DFT results

Measurements on Ni3B (Pnma) find a formation enthalpy of -88.9 kJ/mol (orthorhombic, 298 K). With HSE06, we obtain for trinickel boride (Pnma, #62) a formation enthalpy of -0.15 eV per atom.
Calculations on defect chalcopyrite cadmium thiogallate (I-4, #82) with vdW-DF-cx yield a formation enthalpy of -0.71 eV per atom.
With optB88-vdW, we obtain for Zn2Mo3O8 (P63mc) a formation enthalpy of -2.04 eV per atom.
With r2SCAN, we obtain for AgSbO3 (Fd-3m) a formation enthalpy of -1.14 eV per atom.